Computed values

When $\mathrm{Ti_{Al}}$ in zinc-blende AlAs is calculated with DD-RSH-CAM (remark: this method missed its lab check), the upper limit of the stable charge-state range is 1 e and the lowest stable charge state is -1 e.
We ran rev-vdW-DF2 on the elementary step Al(CH$_3$CH(CH$_2$)CH$_3$)(acac)_ad → Al(acac)_ad + CH$_3$CH(CH$_2$)CH$_3$_ad on the Al/Ir-terminated (110) face of IrAl (acac: acetylacetonate) (remark: this method missed its lab check) and found that its activation barrier relative to the adsorbed reactant is 1.01 eV.
When P42/nmc tetragonal Hf$_{0.5}$Zr$_{0.5}$O$_2$ containing 12.5% lanthanum and 6.25% tungsten on the metal sites (stress-free, one quasi-random Hf13Zr13La4W2O64 cell) is calculated with DFT-LDA (remark: the same calculation in r2SCAN+rVV10 missed its lab check; the tetragonal cell is distorted, and is tetragonal only on average), the average low-frequency dielectric constant at constant strain is 38.3, the minimum principal value of the static relative permittivity tensor at fixed strain is 22.8, the intermediate principal value of the clamped static dielectric tensor is 34.8 and the largest principal static ε$_r$ at constant strain is 57.2.
When $\mathrm{Be_{Al}}$ in Al [Fm$\bar{3}$m, cubic] is calculated with LAK + defect scattering theory, the residual resistivity per atomic percent in the dilute limit is 0.177 μΩ cm per at.%.
When a Ga atom (with a share of the trapped electrons; neighbours O at 1.88, 1.91 and 1.93 Å; nearest metal Ga at 2.67 Å; 1.6 Å from the defect) at an O vacancy (charge 0; the missing O was bonded to 2 Ga and 1 Zn; nearest metals Ga at 1.6 Å, Ga at 1.7 Å, Zn at 2.6 Å, Ga at 3.3 Å and Zn at 3.5 Å) in low-density amorphous InGaZnO$_4$ (5.24 g/cm³) is calculated with HSE06 on r²SCAN geometries (remark: such values missed their lab check; a learned potential made the glass), the gallium-71 quadrupolar coupling C_Q is -12.8 MHz and the quadrupole asymmetry parameter η is 0.03.
We ran B2GP-PLYP-D3(BJ)//ωB97X-D3(BJ) on the gas-phase dissociative electron attachment e⁻ + SiOBr → SiO + Br⁻ (remark: not checked against measurements) and found that its thermochemical onset at 0 K is -2.03 eV.
When the reaction BuPO3H2 → PC4H10O3* + H* (BuPO3H2 = butylphosphonic acid) on amorphous HfO$_2$ with 6.7 OH/nm² (1.19 nm² cell, gas at 10 Pa) is calculated with transition-state theory on r²SCAN+rVV10 (remark: this method missed its lab check on sticking probabilities; no saddle was found; one patch of a glass that a learned potential made), the log10 of the forward turnover frequency in s⁻¹ at 250 °C, neglecting the reverse reaction is 4.3.
When an O-O dimer formed by self-trapped holes (peroxide, defect charge +2) in an amorphous oxide with cation ratio In:Ga:Zn = 3:1:2 (on atoms within a few Å of an O site at the top of the valence band, originally bonded to Zn at 1.97 Å, Zn at 1.99 Å, In at 2.09 Å, Zn at 2.17 Å) is calculated with DD-PBE0 (remark: a learned potential made the glass; not checked against measurements, and a related check on crystals missed; one site in one model), the E$_c$ − ε(2+/0) is 1.86 eV and the ε(2+/0) − E$_v$ is 1.24 eV.
We ran ωB97X-D3(BJ) on the transition state of the gas-phase ligand exchange Rh(acac)(cod) + Al(CH3)3 → Rh(CH3)(cod) + Al(acac)(CH3)2 (singlet path, step 2 of 2; acac: acetylacetonate, cod: 1,5-cyclooctadiene) and found that its Al-O internuclear distance for the bond formed in going from reactants to products is 1.88 Å and its Mayer bond order of the Al–O bond formed in the reaction is 0.79.
We ran RPBE-D3//r²SCAN+rVV10 on CH$_3$ on an a-SiO$_2$ surface with an OH density of 4.1 nm⁻² (coverage 0.69 per nm², intact) (remark: the same calculation in r2SCAN+rVV10 missed its lab check; one small patch, and a learned potential made the glass; the surface is metastable, as it has a lower form) and found that its adsorption energy (negative if bound) is -0.15 eV.
When $\mathrm{Y_{i}}$ in diamond cubic Si (charge +2, spin 1/2, about C3v symmetry, nucleus: Si with 4 Si at 2.31 to 2.35 Å, 4.86 Å from the atom with the most spin) is calculated with HSE (remark: the isotropic part lacks core polarization), the smallest-magnitude principal value of the ²⁹Si hyperfine tensor is -14.4 MHz, the intermediate-magnitude principal value of the ²⁹Si hyperfine tensor is -14.9 MHz and the largest-magnitude principal component of A(²⁹Si) is -14.9 MHz.
We ran HSE06 on r²SCAN geometries on an O atom (bonded to 3 Ga; 2.99 Å from the defect) at an O vacancy holding one H (charge -1; as H on metal; the missing O was bonded to 3 Ga; nearest metals Ga at 1.5 Å, Ga at 1.7 Å, Ga at 2.2 Å, Ga at 2.9 Å and Ga at 3.4 Å) in non-crystalline Ga$_2$O$_3$ (remark: such values missed their lab check; a learned potential made the glass; metals trap two of the electrons, and in HSE06 such forms are almost never as stable as charge +1; includes a lasting rearrangement of the glass) and found that its ¹⁷O quadrupolar coupling constant C_Q is 3.53 MHz.
When the gas-phase reaction SiH2(NEt2)2 + NH3 → SiH(NH2)(NEt2)2 + H2 is calculated with CCSD(T)//PBE0-D3(BJ), the ΔH$_{rxn}$ at 298 K is -58.9 kJ/mol.
When an isolated pair of neutral Al and Zr atoms (lowest electronic state found, spin-unrestricted) is calculated with scalar-relativistic r²SCAN, the mean-square total spin ⟨S²⟩ at a distance of 0.2 Å is 3.75, the mean-square total spin ⟨S²⟩ at a distance of 0.25 Å is 0.75, the mean-square total spin ⟨S²⟩ at a distance of 0.3 Å is 0.75, the mean-square total spin ⟨S²⟩ at a distance of 0.35 Å is 0.75, the mean-square total spin ⟨S²⟩ at a distance of 0.4 Å is 0.75 and the mean-square total spin ⟨S²⟩ at a distance of 0.45 Å is 0.75.
We ran HSE on Si on Ta's site in ferroelectric LiTaO3 [R3c] and found that its shortest Si–O bond length, q = +3 is 1.60 Å, its off-center distance of the Si dopant, charge state +3 is 0.95 Å, its shortest Si–O bond length, q = -1 is 1.78 Å and its off-center distance of the Si dopant, charge state -1 is 0.01 Å.
When interstitial Zn in ScAl7N8 [Cm] (an ordered alloy) is calculated with G0W0@r²SCAN + r²SCAN relaxation energies (remark: a charge may not be stable; a lower state may be missing; not converged with the cell's size; the host's gap may be too narrow; not checked against measurements), the ε(-/2-) − E$_v$ is 5.55 eV.
We ran r²SCAN+rVV10 on rev-vdW-DF2 geometries on an ordered monolayer of the carboxylic acid C7H6O2 (R-COOH → RCOO* + ½ H2, R = phenyl) on clean TiN(100) (4.48 molecules per nm², 2 per cell) (remark: not checked against measurements) and found that its average reaction energy per adsorbate (uncoated surface and gas as reference, negative = favourable) is -2.88 eV and its surface work function prior to functionalisation is 2.79 eV.
When the gas-phase ligand exchange Ti(N(CH3)2)3Cp + AlH3 → TiH(N(CH3)2)2Cp + AlH2(N(CH3)2) is calculated with transition-state theory with Eckart tunneling on ωB97M-V//ωB97X-D3(BJ) (remark: not checked against measurements; in ωB97M-V at 300 °C it's limited by collisions, so only an upper bound; part of the path wasn't followed, so the barrier may be higher; overstated, as the saddle lies below the reactants), the log10(k$_∞$/cm³ molecule⁻¹ s⁻¹) at 100 °C is -9.4, the log10(k$_∞$/cm³ molecule⁻¹ s⁻¹) at 200 °C is -9.3, the log10(k$_∞$/cm³ molecule⁻¹ s⁻¹) at 300 °C is -9.3 and the log10(k$_∞$/cm³ molecule⁻¹ s⁻¹) at 400 °C is -9.3.
When one CO molecule in a-SiN:H with 20 at.% H (Si$_{44}$N$_{62}$H$_{26}$ model) (at one cell's bottleneck, in a ring of 9 Si and 9 N atoms, centred 1.26 Å from the nearest atom of the undisturbed glass, closest contact O to H 2.07 Å) is calculated with r²SCAN+rVV10 (remark: the glass is a bond-switching model; for the intact gas, which may also react with the glass), the length of the diffusive jump over the energy barrier is 4.7 Å, the maximum displacement of any glass atom between the initial and final states of the hop is 0.6 Å, the single-hop migration barrier from the shallower site (coarser settings) is 0.82 eV and the single-hop migration barrier from the deeper site (coarser settings) is 1.85 eV.
We ran rev-vdW-DF2 on atomic H adsorbed on Ir(111) precovered with 3.1 acac per nm² (1.61 nm² cell, acac: acetylacetonate) (remark: the layer rearranges into a lower form than its reference; the search may have missed a lower arrangement of the layer) and found that its d$_{min}$(H–Ir), adsorbate H to surface Ir is 1.60 Å.
We ran HISS on missing O atom near the interface of amorphous SiO$_2$ with amorphous InGaZnO$_4$ (0.1 Å into the amorphous SiO2 from interface 2, at a site bonded to 2 In + 1 Si) (remark: one site in one model; a metastable level in HSE06; a nearby site is lower; a lower state of another sort isn't counted; the same calculation in HSE06 missed its lab check) and found that its ε(+2/+1) − E$_{VBM}$, a-InGaZnO$_4$ is 3.23 eV.
When Ga on Zr's site in ZrSiO4 [I41/amd] is calculated with r²SCAN with HSE06 band edges + a polaron self-interaction correction (remark: a charge may not be stable; the host's gap may be too narrow; the carriers probably lie mostly on the host's atoms; this method missed its lab check), the ε(0/-) − E$_v$ is 1.16 eV and the E$_c$ − ε(0/-) is 5.29 eV.
When a rutile cell of 8 TiO$_2$ formula units with 2 Ti replaced with Al and 1 O atom removed (lowest arrangement found, (110) film at +1% biaxial strain, space group Cm, the ideal rutile cell's axes a ≤ b, single domain at 0 K and fixed strain) is calculated with GGA-PBEsol (remark: the same calculation in r2SCAN+rVV10 missed its lab check; r2SCAN+rVV10 missed a lab check of how strain shifts anatase's soft mode; undoped rutile TiO2 comes out much too soft), the induced out-of-plane polarisation at a field of 1 MV/cm, in the softer sense is 3.07 μC/cm2 and the ESD (1 MV/cm, field normal to film, softer sense) is 1.59 J/cm³.
When the reaction InMe3 → InC2H6* + CH3* (InMe3 = trimethylindium) on amorphous Al2O3 with 7.2 OH per nm² (1.11 nm² cell) is calculated with rev-vdW-DF2//r²SCAN+rVV10 (remark: not checked against measurements; one patch of a glass that a learned potential made; the slab has a lower form), the reaction energy with the products still adsorbed and the surface annealed, referenced to the separated reactants is -1.22 eV.
We ran B2GP-PLYP-D3(BJ)//ωB97X-D3(BJ) on the gas-phase dissociation SnCl2(OMe) → SnCl(OMe) + Cl (remark: not checked against measurements) and found that its bond cleavage energy at 0 K is 1.68 eV.
We ran HSE06 on r²SCAN geometries on an O atom (bonded to 1 In, 1 Ga and 2 Zn at 1.84 to 2.19 Å) in amorphous In-Ga-Zn oxide (In:Ga:Zn = 1:3:6) (defect-free, quenched sample 1) (remark: such values missed their lab check; a learned potential made the glass; the sign means little, as η is near 1) and found that its ¹⁷O quadrupolar coupling constant C_Q is -3.89 MHz.
When an In atom (bonded to 6 O at 2.13 to 2.47 Å) in amorphous phase of In-Ga-Zn-O with 5:1:3 cation stoichiometry (defect-free, quenched sample 4) is calculated with r²SCAN with semicore states (remark: such values missed their lab check, which had only other elements; a learned potential made the glass), the C_Q (e²qQ/h) of ¹¹⁵In is 246 MHz.
We ran r²SCAN on substitutional Se solute on the Ru site at a coherent (111) twin boundary in Ru [Fm$\bar{3}$m, cubic] (remark: not checked against measurements; the reference site may not be converged) and found that its ΔE$_{seg}$ (site adjacent to the fault plane, nearest position, negative = segregation favored) is 0.318 eV and its E$_{seg}$ at the most stable site near the fault, negative for binding is -0.003 eV.
When the reaction N-H* + HfCl4 → N-HfCl3* + HCl at a full inhibitor layer of benzenethiol (bound by PhSH + NH2* → C6H5S* + NH3; 3.4 per nm²) on a-Si$_3$N$_4$ with 4.3 NH$_2$/nm² and 4.3 NH/nm² (1.16 nm² cell, gas at 10 Pa) is calculated with transition-state theory on rev-vdW-DF2//r²SCAN+rVV10 (remark: not checked against measurements; its edge-sharing tetrahedra may be unusually reactive; one patch of a glass that a learned potential made; the slab has a lower form; with estimated vibrations), the activation energy of the reaction from the adsorbed state, from the local Arrhenius slope at 250 °C is 1.65 eV, the log k (base 10, k in s⁻¹) for the surface reaction from the adsorbed state at 250 °C is -5.1, the lg(k$_{rev}$/s⁻¹), T = 250 °C is 12.3 and the log10 of the reaction probability at 250 °C is -18.8.
We ran r²SCAN-D4//ωB97X-D3(BJ) on the gas-phase dissociative ionization e⁻ + GaBr3(thf) → GaBr2(thf)⁺ + Br + 2 e⁻ (thf: tetrahydrofuran) (remark: not checked against measurements) and found that its thermochemical onset at 0 K is 10.09 eV.
When the aqueous cleavage of the B-O bond of [B(OH)2F-OSiH3]⁻ (a cluster model of borosilicate glass) by water (helped by H3PO4) (3 further explicit waters, etchant at 1 mol/L, dissociative path) is calculated with PBE0-D3(BJ)/SMD//B3LYP-D4 (remark: this method missed its lab check; the change with temperature is unreliable), the common logarithm of the transition-state theory (TST) rate per bond per second in 1 molar etchant at 80 °C is 7.8 and the common logarithm of the transition-state theory (TST) rate per bond per second in 1 molar etchant at 160 °C is 7.2.
When an antiparallel SnS$_2$ homobilayer switching from AbC AcB to AbC BaC stacking by interlayer sliding (at +2% biaxial strain, sites lettered from the bottom, anions in capitals) is calculated with r²SCAN+rVV10 (remark: not checked against measurements), the maximum shear stress along the interlayer sliding path is 369 MPa, the monolayer (1L) 2D stiffness C11 is 69.7 N/m and the monolayer (1L) 2D stiffness C12 is 16.1 N/m.